First-principles data

Crystal & System & Method & Remark & Result \\
\hline
gaseous SnF4(PH3) & name: tetrafluoro(phosphine)tin & ωB97M-V//ωB97X-D3(BJ) & not checked against measurements & vertical IP 11.98 eV; ionization energy (adiabatic, cation in loosely held pieces) 9.96 eV; VEA 0.59 eV; EA (adiabatic, anion made up of loosely associated fragments) 2.12 eV; vertical electron detachment energy of the weakly bound anionic fragment complex 4.19 eV \\
gaseous NBr & name: nitrogen monobromide & r2SCAN-D4//ωB97X-D3(BJ) & not checked against measurements & vertical IP 10.74 eV; AIE 10.62 eV; VEA 0.60 eV; EA (adiabatic, anion made up of loosely associated fragments) 1.15 eV; vertical electron detachment energy of the weakly bound anionic fragment complex 3.33 eV \\
gaseous ReOF2 & name: difluorooxorhenium & ωB97M-V//ωB97X-D3(BJ) & not checked against measurements & vertical IP 9.81 eV \\
gaseous SiMeCl & name: chloro(methyl)silicon & B2GP-PLYP-D3(BJ)//ωB97X-D3(BJ) & not checked against measurements & vertical IP 8.89 eV; AIE 8.46 eV; VEA 0.62 eV; anion VDE 0.97 eV \\
gaseous Ir(CO)(PH3) & name: carbonyl(phosphine)iridium & CCSD(T)//ωB97X-D3(BJ) & not checked against measurements & vertical IP 7.85 eV; anion VDE 2.08 eV \\
gaseous RuH(CO) & name: carbonylhydridoruthenium & PBE0-D3(BJ)//ωB97X-D3(BJ) & not checked against measurements & vertical IP 8.14 eV; AIE 8.02 eV; VEA 0.78 eV \\
gaseous AsMe2(NCO) & name: (isocyanato)dimethylarsine & ωB97M-V//ωB97X-D3(BJ) & not checked against measurements & vertical IP 9.15 eV; AIE 8.60 eV; EA (adiabatic, anion made up of loosely associated fragments) 0.39 eV; vertical electron detachment energy of the weakly bound anionic fragment complex 2.92 eV \\
gaseous ReOF3 & name: trifluorooxorhenium & CCSD(T)//ωB97X-D3(BJ) & not checked against measurements & vertical IP 10.32 eV; AIE 9.68 eV; VEA 2.05 eV; adiabatic electron affinity E_ea 3.11 eV; anion VDE 3.55 eV \\
gaseous GeCl(OH) & name: chloro(hydroxo)germanium & ωB97M-V//ωB97X-D3(BJ) & not checked against measurements & vertical IP 10.61 eV; AIE 10.00 eV; VEA 0.45 eV; adiabatic electron affinity E_ea 0.75 eV; anion VDE 0.95 eV \\
gaseous Ni(NH2)2 & name: diamidonickel & PBE0-D3(BJ)//ωB97X-D3(BJ) & not checked against measurements & vertical IP 8.22 eV; VEA 1.02 eV \\
gaseous CoCl(CO)3 & name: tricarbonylchlorocobalt & PBE0-D3(BJ)//ωB97X-D3(BJ) & not checked against measurements; a ground state's spin is unsure & vertical IP 8.90 eV; AIE 8.46 eV; adiabatic electron affinity E_ea 1.93 eV \\
gaseous BCl & name: boron monochloride & r2SCAN-D4//ωB97X-D3(BJ) & this method's mean absolute error is over its lab check's limit & vertical IP 9.75 eV \\
gaseous NbBr2 & name: niobium dibromide & PBE0-D3(BJ)//ωB97X-D3(BJ) & not checked against measurements & vertical IP 8.22 eV; AIE 7.88 eV; VEA 1.48 eV \\
gaseous Si(vinyl)Cl2 & name: dichloro(vinyl)silicon & r2SCAN-D4//ωB97X-D3(BJ) & not checked against measurements & vertical IP 8.28 eV; AIE 7.20 eV; VEA 1.29 eV; adiabatic electron affinity E_ea 2.07 eV; anion VDE 2.89 eV \\
gaseous CoCp(CO)(N2) & name: carbonyl(cyclopentadienyl)(dinitrogen)cobalt & r2SCAN-D4//ωB97X-D3(BJ) & the double hybrid and the other functionals disagree; a ground state's spin is unsure & vertical IP 7.14 eV \\
gaseous SnH2Br2 & name: dibromodihydridotin & B2GP-PLYP-D3(BJ)//ωB97X-D3(BJ) & not checked against measurements & vertical IP 10.49 eV; AIE 9.90 eV; VEA 0.08 eV; adiabatic electron affinity E_ea 1.53 eV; anion VDE 2.99 eV \\
gaseous BCpCl2 & name: dichloro(cyclopentadienyl)borane & B2GP-PLYP-D3(BJ)//ωB97X-D3(BJ) & not checked against measurements & vertical IP 8.72 eV; AIE 8.42 eV; adiabatic electron affinity E_ea 0.68 eV; anion VDE 1.47 eV \\
gaseous RuH2(CO)2 & name: dicarbonyldihydridoruthenium & CCSD(T)//ωB97X-D3(BJ) & not checked against measurements & vertical IP 8.72 eV; adiabatic ionization potential with rearrangement of the cation 8.26 eV; VEA 0.87 eV; adiabatic electron affinity E_ea 1.47 eV; anion VDE 3.59 eV \\
gaseous La(vinyl)Cl2 & name: dichloro(vinyl)lanthanum & r2SCAN-D4//ωB97X-D3(BJ) & not checked against measurements & vertical IP 9.10 eV; adiabatic ionization potential with rearrangement of the cation 8.04 eV; VEA 0.99 eV; adiabatic electron affinity E_ea 1.13 eV; anion VDE 1.27 eV \\
gaseous SeHF & name: fluorohydridoselenium & ωB97M-V//ωB97X-D3(BJ) & not checked against measurements & vertical IP 9.91 eV; AIE 9.81 eV; VEA 0.06 eV; anion VDE 2.66 eV \\
gaseous ZnH(NEtMe) & name: (ethylmethylamido)hydridozinc & CCSD(T)//ωB97X-D3(BJ) & not checked against measurements & vertical IP 7.74 eV; AIE 7.56 eV \\
gaseous PbCl & name: lead monochloride & CCSD(T)//ωB97X-D3(BJ) & not checked against measurements & vertical IP 7.48 eV; AIE 7.41 eV; VEA 1.09 eV; adiabatic electron affinity E_ea 1.24 eV; anion VDE 1.32 eV \\
gaseous MoSCl2 & name: dichlorosulfidomolybdenum & ωB97M-V//ωB97X-D3(BJ) & not checked against measurements & vertical IP 9.08 eV; AIE 8.83 eV; VEA 2.27 eV; adiabatic electron affinity E_ea 2.57 eV; anion VDE 2.77 eV \\
gaseous AsO & name: arsenic monoxide & ωB97M-V//ωB97X-D3(BJ) & not checked against measurements & vertical IP 8.42 eV; AIE 8.33 eV; VEA 1.16 eV; adiabatic electron affinity E_ea 1.28 eV; anion VDE 1.38 eV \\
gaseous As(OMe)3 & name: trimethoxyarsine & PBE0-D3(BJ)//ωB97X-D3(BJ) & not checked against measurements & vertical IP 9.38 eV; AIE 8.82 eV \\
gaseous BCl2(NHtBu) & name: (tert-butylamino)dichloroborane & r2SCAN-D4//ωB97X-D3(BJ) & this method's mean absolute error is over its lab check's limit & vertical IP 9.41 eV \\
gaseous CoCl2(PMe3) & name: dichloro(trimethylphosphine)cobalt & ωB97M-V//ωB97X-D3(BJ) & not checked against measurements; spin-contaminated & vertical IP 8.76 eV \\
gaseous Mo(iPr)Cl5 & name: pentachloro(isopropyl)molybdenum & B2GP-PLYP-D3(BJ)//ωB97X-D3(BJ) & not checked against measurements & vertical IP 9.52 eV; adiabatic ionization potential with rearrangement of the cation 6.79 eV; adiabatic electron affinity E_ea 3.71 eV; anion VDE 3.90 eV \\
gaseous ZnMe(OPh) & name: methyl(phenoxo)zinc & B2GP-PLYP-D3(BJ)//ωB97X-D3(BJ) & not checked against measurements & vertical IP 7.93 eV; AIE 7.67 eV; adiabatic electron affinity E_ea 0.22 eV; anion VDE 1.44 eV \\
gaseous Si(iPr)F3 & name: trifluoro(isopropyl)silane & ωB97M-V//ωB97X-D3(BJ) & not checked against measurements & vertical IP 11.35 eV; AIE 10.24 eV \\
gaseous GaCl2(SMe) & name: dichloro(methanethiolato)gallium & CCSD(T)//ωB97X-D3(BJ) & not checked against measurements & vertical IP 9.89 eV; AIE 9.47 eV; VEA 0.15 eV; adiabatic electron affinity E_ea 1.45 eV; anion VDE 2.68 eV \\
gaseous [AlH3]2 & name: aluminium trihydride dimer & B2GP-PLYP-D3(BJ)//ωB97X-D3(BJ) & - & vertical IP 11.03 eV; AIE 9.63 eV \\